[optB88-vdW] Cd2 Mg1 O7 Zn4 (Cm), +0.5% (001) biaxial strain: calculated VBM–CBM gap = 0.76 eV
[HSE12] Br6 P1 Rb1 (C2/m): calculated VBM–CBM gap = 1.97 eV
[PBEsol] Zn3Sn2Te5 (C2/m): calculated VBM–CBM gap = 0.00 eV
[HSE12] Ag1 In1 La6 Zn4 (I4/mmm), +1.2% uniaxial strain parallel to [001]: calculated VBM–CBM gap = 0.00 eV